Simulation summary

## GeF3(NH3)⁺ + F + 2e⁻ channel in electron ionization of gaseous GeF4(NH3)
r²SCAN-D4//ωB97X-D3(BJ) results
remark: not checked against measurements
thermochemical threshold Eth(0 K): 12.33 eV

## amorphous Si3N4 with surface densities of 4.3 NH2 and 4.3 NH per nm², reaction N-H* + Ru(tmm)(CO)3 → N-Ru(CO)3(tmm·H)* (Ru(tmm)(CO)3 = tricarbonyl(trimethylenemethane)ruthenium) at a full inhibitor layer of benzoic acid (bound by PhCOOH + NH2* → C7H5O2* + NH3; 4.3 per nm²), 1.16 nm² supercell, gas pressure 10 Pa
transition-state theory on ωB97M-V//r²SCAN+rVV10 results
remark: not checked against measurements; from a constrained structure, not a true saddle; its edge-sharing tetrahedra may be unusually reactive; one patch of a glass that a learned potential made; the final products' energy is unknown; the slab has a lower form; with estimated vibrations
log10 of the net rate per site in s⁻¹ at 150 °C, ignoring competing reactions: -52.9
log10 of the net rate per site in s⁻¹ at 250 °C, ignoring competing reactions: -42.9
log10 of the net rate per site in s⁻¹ at 350 °C, ignoring competing reactions: -36.1

## Al(Me-amd)(CH3) adsorbed on Al/Ir-terminated IrAl(110), Me-amd: N,N'-dimethylacetamidinate
RPBE//rev-vdW-DF2 results
remark: the same calculation in rev-vdW-DF2 missed its lab check
formation energy relative to Al(s), CH4(g), NH3(g) and H2(g): 4.06 eV

## surface dissociation step Al(CH3)2F* + * → Al(CH3)2* + F* on Al/Co-terminated CoAl(110)
optB88-vdW//rev-vdW-DF2 results
remark: this method puts whole depositions too far uphill
reaction energy with each species adsorbed separately: 0.49 eV

## perovskite SrTiO3 with 2 N for O and 1 O vacancy in 8 formula units, lowest arrangement found, stress-free, space group Pm, pseudocubic axes a ≤ b ≤ c
r²SCAN+rVV10 results
remark: not checked against measurements
a-axis lattice constant: 3.900 Å
lattice parameter b: 3.910 Å
unit-cell dimension c: 3.912 Å
cell volume per formula unit: 59.67 Å3
avg. ∠M–X–M (X = anion linking MX₆ octahedra): 172.8 °
max. cell-angle deviation from 90°: 0.1 °

## freestanding ZrO2 membrane with (100) faces and 5 cation layers, derived from the antipolar orthorhombic Pbca polymorph, pristine surface, indexed using lattice parameters 10.1, 5.3 and 5.1 Å
one-shot HSE06 on r²SCAN+rVV10 orbitals and geometries results
remark: not checked against measurements; it may have no barrier to the lower form; only metastable
surface formation energy (mean of both faces): 1.81 J m-2
relative energy ΔE referenced to monoclinic P21/c bulk: 660.8 meV per cation

## silicon (Si), N–Ge defect pair (N_{Si}–Ge_{Si}), lowest formation energy configuration for each q
hybrid DFT (HSE06) results
hydrostatic strain-induced shift in formation energy for charge state q = 0 at ΔV/V = -1.5%: -165 meV
hydrostatic strain-induced shift in formation energy for charge state q = 0 at ΔV/V = +1.5%: 154 meV
formation energy relative to the unstrained crystal at -2% biaxial strain in the (001) plane, most stable orientation, defect charge 0: -308 meV
formation energy relative to the unstrained crystal at +2% biaxial strain in the (001) plane, most stable orientation, defect charge 0: 230 meV
formation energy at -1% strain under [110] uniaxial stress relative to the unstrained crystal, charge state 0, energetically most favourable orientation: -122 meV
formation energy at +1% strain under [110] uniaxial stress relative to the unstrained crystal, charge state 0, energetically most favourable orientation: -1 meV

## gas-phase dissociation Nb(OEt)2 → Nb(OEt) + OEt
PBE0-D3(BJ)//ωB97X-D3(BJ) results
remark: not checked against measurements; a structure keeps a stray imaginary mode
bond dissociation energy (BDE) at 0 K: 4.95 eV